According to PBEsol, a single Mg adatom on β-Si3N4(10-10) with 4.5 NH2 and 4.5 NH per nm² (unreacted with the surface) (remark: the same calculation in r2SCAN+rVV10 missed its lab check) has an adsorption energy relative to the isolated gas-phase atom (positive = exothermic) of 0.26 eV.
At the PBEsol level, a lone Fe adatom on the H-terminated 4H-SiC(0001) surface, one H per top-layer Si (including any reaction with the surface) (remark: the same calculation in r2SCAN+rVV10 missed its lab check; it reacts with the surface, and a lower structure may well be missing) shows an adsorption energy relative to the isolated gas-phase atom (positive = exothermic) of 2.99 eV.
At the rev-vdW-DF2 level, one silver atom adsorbed on a 1T-phase SnS₂ monolayer (unreacted with the surface) (remark: the same calculation in r2SCAN+rVV10 missed its lab check) shows an adsorption energy relative to the isolated gas-phase atom (positive = exothermic) of 1.71 eV.
According to PBEsol, a single Pt adatom on bare InP(110) (including any reaction with the surface) (remark: the same calculation in r2SCAN+rVV10 missed its lab check; an atom lies within the surface; it reacts with the surface, and a lower structure may well be missing; the program warned about an electronic state) has an adsorption energy relative to the isolated gas-phase atom (positive = exothermic) of 6.21 eV.
According to rev-vdW-DF2, a single adatom of Nb on a one-layer-thick WS₂ sheet (unreacted with the surface) (remark: the same calculation in r2SCAN+rVV10 missed its lab check; the intact adatom is only metastable; the program warned about an electronic state) has an adsorption energy relative to the isolated gas-phase atom (positive = exothermic) of 2.41 eV.
According to rev-vdW-DF2, an isolated Nb adatom on α-cristobalite SiO₂ (101) at 4.9 F per nm² (unreacted with the surface) (remark: the same calculation in r2SCAN+rVV10 missed its lab check; rests on an intact structure that is metastable against reacting with the surface; the program warned about an electronic state) has an adsorption energy relative to the isolated gas-phase atom (positive = exothermic) of 0.46 eV.
According to r2SCAN+rVV10, an isolated Re adatom on single-layer hexagonal BN (unreacted with the surface) (remark: this method missed its lab check) has an adsorption energy relative to the isolated gas-phase atom (positive = exothermic) of 0.22 eV.
At the RPBE level, a single Zn atom adsorbed on clean orthorhombic NiSi(010) (Pnma axes, b shortest) (including any reaction with the surface) (remark: the same calculation in r2SCAN+rVV10 missed its lab check; it reacts with the surface, and a lower structure may well be missing; the thin slab distorts; the surface is metastable, as it has a lower form) shows an adsorption energy relative to the isolated gas-phase atom (positive = exothermic) of 1.17 eV.
According to RPBE, a single Sb adatom on clean TaC(100) (unreacted with the surface) (remark: the same calculation in r2SCAN+rVV10 missed its lab check) has an adsorption energy relative to the isolated gas-phase atom (positive = exothermic) of 2.62 eV.
At the RPBE level, a single Mn adatom on bare C54-TiSi2(001) (unreacted with the surface) (remark: the same calculation in r2SCAN+rVV10 missed its lab check; rests on an intact structure that is metastable against reacting with the surface; the thin slab distorts; the surface is metastable, as it has a lower form) shows an adsorption energy relative to the isolated gas-phase atom (positive = exothermic) of 2.16 eV.
At the RPBE level, a single Al adatom on clean TiC(100) (unreacted with the surface) (remark: the same calculation in r2SCAN+rVV10 missed its lab check) shows an adsorption energy relative to the isolated gas-phase atom (positive = exothermic) of 2.26 eV.
At the r2SCAN+rVV10 level, a single Ni adatom on bare CoSi2(111), ending in a Si-Co-Si trilayer (unreacted with the surface) (remark: this method missed its lab check) shows an adsorption energy relative to the isolated gas-phase atom (positive = exothermic) of 5.75 eV.
According to RPBE, a single Sb adatom on TiN(111) with 1 ML of O occupying the sites of the next N layer (unreacted with the surface) (remark: the same calculation in r2SCAN+rVV10 missed its lab check; an idealized termination) has an adsorption energy relative to the isolated gas-phase atom (positive = exothermic) of 0.23 eV.
At the PBEsol level, a single Nb adatom on bare GaAs(110) (unreacted with the surface) (remark: the same calculation in r2SCAN+rVV10 missed its lab check; the program warned about an electronic state) shows an adsorption energy relative to the isolated gas-phase atom (positive = exothermic) of 5.17 eV.